compound & case & theory & remark & result \\
\hline
bare (0001)-oriented ruthenium surface & N atom (in C6H18N3Ti; bonded to 2 C and Ti, and to Ru of the surface; one of 2 alike) of the adsorbed product of the step Ti(NMe2)4 → Ti(NMe2)3* + NMe2*, coverage 0.99 per nm² & r2SCAN ΔSCF on r2SCAN+rVV10 geometries & not checked against measurements; the product may have lower forms & ΔE$_{B}$(N 1s) vs. gas-phase Ti[N(CH3)2]4 (N bonded to 2 C and Ti) after adding Φ of the adsorbate-free surface to the Fermi-referenced E$_{B}$ 0.70 eV; initial-state part of the N 1s shift (relative to N bonded to 2 C and Ti in gaseous Ti(NMe2)4, after adding the adsorbate-free surface's work function) 2.85 eV; final-state (screening) part of the N 1s shift (relative to N bonded to 2 C and Ti in gaseous Ti(NMe2)4, after adding the adsorbate-free surface's work function) -2.15 eV \\
SiO$_{2}$/Si$_{3}$N$_{4}$ stack (structure 2) & N atom (bonded to 3 Si at 1.71 to 1.78 Å; 1.8 Å from the defect's centre; 0.6 Å into the amorphous Si3N4 from the interface) at a Si dangling bond (backed by three N) (charge 0; spin moment 1 μB; 2.3 Å into the amorphous Si3N4 from the interface) in a stack & r2SCAN ΔSCF on HSE06 geometries & atoms' shifts narrowly missed their lab check; one small model of the interface; the mean of any spin-split line & N 1s BE shift (reference: mean peak position inside the amorphous Si$_{3}$N$_{4}$, defect absent) 0.34 eV \\
a-SiO$_{2}$ with OH coverage of 4.1 nm⁻² & N atom (in C12H31MoN4; bonded to H, 2 C and Mo) of reacted Mo(NtBu)2(NMe2)2 (turned into C12H31MoN4 (with H from the slab, on O)), coverage 0.34 per nm² & r2SCAN ΔSCF on r2SCAN+rVV10 geometries & not checked against measurements; one small patch, and a learned potential made the glass; the surface is metastable, as it has a lower form; other products may be lower & core-level N 1s binding-energy shift (relative to N bonded to 2 C and Mo in gaseous Mo(NtBu)2(NMe2)2) 2.11 eV; initial-state part of the N 1s shift (relative to N bonded to 2 C and Mo in gaseous Mo(NtBu)2(NMe2)2) 1.94 eV; final-state (screening) part of the N 1s shift (relative to N bonded to 2 C and Mo in gaseous Mo(NtBu)2(NMe2)2) 0.17 eV \\
β-Si$_{3}$N$_{4}$ (0001) facet functionalized with NH$_{2}$ at 6.0/nm² and NH at 6.0/nm² & N atom (in C4H14N3Zr; bonded to 2 H and Zr; accepting an H bond from N) of the adsorbed product of the step N-Zr(NMe2)3* + NH3 → N-Zr(NH2)(NMe2)2* + HNMe2 (earlier: Zr(NMe2)4 binds at N-H and loses NMe2 as HNMe2), coverage 0.67 per nm² & HSE06 ΔSCF on r2SCAN+rVV10 geometries & not checked against measurements; the product may have lower forms & ΔBE(N 1s) vs. gas-phase NH$_{3}$ (reference N bonded to 3 H) -4.46 eV \\